* gaseous BCl2(OSiH3), name: dichloro(siloxy)borane: ωB97X-D3(BJ) shortest center-to-ligand B-Cl distance 1.752 Å, longest B(center)–Cl(ligand) distance 1.767 Å, B–O separation 1.336 Å, θ_Cl-B-Cl 119 degrees, minimum bond angle θ(Cl–B–O) 120 degrees, largest Cl–B–O bond angle 121 degrees